Simulation summary

| Compound | Case | Method | Remark | ⟨ħω⟩ (h⁺ capture, initial q = -1) [meV] |
|---|---|---|---|---|
| zinc-blende Ge0.5Si0.5 | fluorine at the germanium position | r2SCAN with HSE06 band edges | unreliable, as a larger cell changes the relaxation energy greatly | 24 |